Simulation summary

the reaction Mo(CH2CHCH2)Cp(CO)2* → Mo(CH2CHCH2)Cp(CO)* + CO* on Mo(321) was studied in rev-vdW-DF2 (remark: this method missed its lab check; the barrier may be far too high, as the path may not begin at the reactant's lowest pose), where its forward activation barrier from the adsorbed reactant equals 1.58 eV and its transition-state level on the energy profile, with the gas-phase reactant as zero equals -4.10 eV.

Within RPBE//rev-vdW-DF2, the reaction Ru(Me-amd)(CO)* → Ru(CO)* + Me-amd* on Ru(10-11) (Me-amd: N,N'-dimethylacetamidinate) (remark: close to its periodic image, so may depend on the cell's size) is found to have a forward activation barrier from the adsorbed reactant of 0.08 eV.

Within optB88-vdW//rev-vdW-DF2, scission of surface-bound CC(CF₃)O into surface-bound CF₃CO and a carbon adatom on Ir(211) (remark: the same calculation in rev-vdW-DF2 missed its lab check) is found to have a forward activation barrier from the adsorbed reactant of 0.95 eV.

Within RPBE//rev-vdW-DF2, decomposition of surface-bound CCC to C2* and a carbon adatom on Si-terminated C54 TiSi₂ (111) (remark: the surface itself rearranges) is found to have a forward activation barrier from the adsorbed reactant of 1.27 eV.

the reaction Ta(HN(CH3)2)(N(CH3)2)4N* → Ta(N(CH3)2)4N* + HN(CH3)2* on N-terminated ε-TaN(10-11) was studied in optB88-vdW//rev-vdW-DF2 (remark: the same calculation in rev-vdW-DF2 missed its lab check), where its forward activation barrier from the adsorbed reactant equals 0.19 eV.

Within optB88-vdW//rev-vdW-DF2, the reaction AlF3* → AlF2* + F* on Rh(211) (remark: the same calculation in rev-vdW-DF2 missed its lab check) is found to have a forward activation barrier from the adsorbed reactant of 0.77 eV and a transition-state level on the energy profile, with the gas-phase reactant as zero of -0.98 eV.

Within rev-vdW-DF2, the reaction CHNH* → HCN* + H* on Ru/Si-terminated CsCl-type RuSi(110) (remark: this method missed its lab check) is found to have a forward activation barrier from the adsorbed reactant of 1.43 eV.

SiHI_ads → SiH_ads + I_ads on silicon-terminated NbSi₂(10-12) was studied in r²SCAN+rVV10//rev-vdW-DF2 (remark: the same calculation in rev-vdW-DF2 missed its lab check; the saddle is mainly another motion than the bond's breaking), where its forward activation barrier from the adsorbed reactant equals 0.52 eV.

the reaction cyclo[CCHCHCHCH]* → CHCHCHCHC* on Si-terminated tetragonal MoSi2(112) was studied in RPBE//rev-vdW-DF2 (remark: the barrier may be too low, as DFT didn't follow the whole path), where its forward activation barrier from the adsorbed reactant equals 0.84 eV.